First-principles data

We ran r²SCAN on NiAl (CsCl prototype), Σ5 (310)[001] symmetric tilt GB, Zn on Al site (one solute atom per 0.78 nm²) (remark: not checked against measurements; the host has moments that may be an artifact) and found that its free-surface minus interface segregation energy per solute atom (Rice-Wang, negative = embrittling), with the solute at its as-cleaved surface site is 0.19 eV, its ΔW_sep (solute at its as-cleaved surface site) is 0.04 J m-2 and its as-cleaved fracture-surface segregation energy relative to substitutional solute in bulk NiAl (negative = attractive) is -0.14 eV.
When a single Mo adatom on Ta(110) under 1.5% of biaxial tension is calculated with transition-state theory on PBEsol with r²SCAN+rVV10's prefactor (remark: not checked against measurements), the rate constant k_hop(25 °C) per path, easiest direction is 7.3 s⁻¹, the rate constant k_hop(100 °C) per path, easiest direction is 1600 s⁻¹, the rate constant k_hop(250 °C) per path, easiest direction is 710000 s⁻¹ and the rate constant k_hop(400 °C) per path, easiest direction is 2.1e+07 s⁻¹.
We ran HSE06 on the Fe–Sn complex (Feᵢ–Sn_Si) in diamond cubic elemental silicon (Fd3̄m, No. 227) (charge +1, spin 3/2, about C2v symmetry, nucleus: Si with 4 Si at 2.35 to 2.39 Å and 1 Fe at 2.79 Å, 2.79 Å from the atom with the most spin) and found that its N↑ − N↓ in the atom's Voronoi cell is -0.020 electrons, its s-orbital spin population in the atom's PAW sphere is 0.001 electrons, its atomic p spin population ρp (PAW sphere) is -0.012 electrons and its d-projected spin magnetization within the atom's PAW sphere is 0.002 electrons.
We ran rev-vdW-DF2 on gaseous ZnC7H15NS2, the monomer of Zn2(S2CNEt2)2(Et)2 (from the crystal with space group P21/c, 2 formula units per primitive cell) and found that its net dipole moment is 4.48 D and its minimum harmonic wave number is 15 cm⁻¹.
We ran CCSD(T)//ωB97X-D3(BJ) on the gas-phase dissociative electron attachment e⁻ + Sb(SiMe3) → Sb⁻ + SiMe3 (remark: not checked against measurements) and found that its Eth (thermochemical, 0 K) is 1.23 eV.
We ran r²SCAN on Ru on Ga's site in zinc-blende GaAs (F-43m) (net spin 1 μB at charge 0 and 2 μB at charge -1) (remark: the spin is unsure; such barriers missed their lab check, and real ones can be far lower) and found that its classical thermal barrier for electron capture from the 1D configuration-coordinate model, starting charge state 0 is 0.03 eV, its Marcus-theory energy barrier to electron capture, initial charge 0 is 0.03 eV and its ΔEb for h⁺ capture (Marcus), initial charge state -1 is 1.18 eV.
When the gas-phase dissociative electron attachment e⁻ + InMeI → InMe⁻ + I is calculated with r²SCAN-D4//ωB97X-D3(BJ) (remark: not checked against measurements), the Eth (thermochemical, 0 K) is 1.59 eV.
We ran r²SCAN on Zn and Ta co-doped wurtzite GaN (4.17% and 2.08% of cation sites, respectively) (stress-free, one quasi-random Ga45Zn2TaN48 cell, lowest unconstrained path found for polarization reversal in 48 formula units) (remark: not checked against measurements) and found that its polarization switching barrier is 110.2 meV per formula unit.